Formula & Space group & System & Functional & Remark & Result \\
\hline
baddeleyite-type hafnium dioxide & - & Mg–Ba complex (Mg_Hf–Ba_Hf) & DFT (r2SCAN) & - & lowest obtained energy ΔE_min at 4.54 Å defect spacing and charge -4, measured from the closest-pair configuration 0.20 eV \\
zinc-blende gallium(III) arsenide & - & C–Be complex (C_As–Be_Ga) & DFT (r2SCAN) & - & lowest obtained energy ΔE_min at 4.7 Å defect spacing and charge -2, measured from the closest-pair configuration -0.27 eV \\
monoclinic zirconium oxide & - & Ta–Sr complex (Ta_Zr–Sr_Zr) & DFT (r2SCAN) & - & lowest obtained energy ΔE_min at 4.56 Å defect spacing and charge -1, measured from the closest-pair configuration 0.26 eV \\
3C-carborundum & - & O–N complex (O_C–N_C) & DFT (r2SCAN) & - & lowest obtained energy ΔE_min at 4.36 Å defect spacing and charge +3, measured from the closest-pair configuration -0.28 eV \\
α-gallium(III) nitride & - & vacancy–S complex (V_Ga–S_N) & DFT (r2SCAN) & S_N–v_Ga can rearrange into a lower defect & lowest obtained energy ΔE_min at 3.23 Å defect spacing and charge -2, measured from the closest-pair configuration 1.61 eV; lowest obtained energy ΔE_min at 3.73 Å defect spacing and charge -2, measured from the closest-pair configuration 1.80 eV; lowest obtained energy ΔE_min at 3.74 Å defect spacing and charge -2, measured from the closest-pair configuration 1.81 eV; lowest obtained energy ΔE_min at 4.54 Å defect spacing and charge -2, measured from the closest-pair configuration 1.83 eV \\
2H-aluminium nitride & - & Y–O complex (Y_Al–O_N) & DFT (r2SCAN) & - & lowest obtained energy ΔE_min at 3.08 Å defect spacing and charge +1, measured from the closest-pair configuration 0.79 eV; lowest obtained energy ΔE_min at 3.64 Å defect spacing and charge +1, measured from the closest-pair configuration 0.60 eV; lowest obtained energy ΔE_min at 4.37 Å defect spacing and charge +1, measured from the closest-pair configuration 0.53 eV \\
diamond cubic elemental silicon & Fd-3m & S–In complex (S_Si–In_Si) & DFT (r2SCAN) & - & lowest obtained energy ΔE_min at 3.85 Å defect spacing and charge +1, measured from the closest-pair configuration 1.09 eV; lowest obtained energy ΔE_min at 4.52 Å defect spacing and charge +1, measured from the closest-pair configuration 1.23 eV; lowest obtained energy ΔE_min at 5.45 Å defect spacing and charge +1, measured from the closest-pair configuration 1.30 eV \\